Compound; Symmetry; Method; Remark; Result
Ca2Zr2PbGeO10; P1; DFT-r2SCAN; doubtful; hole effective mass mh* harmonically averaged over directions 3.093 m₀
Sc4SrBa2O9; R-3m; TM; -; volume 14.3 Å³/atom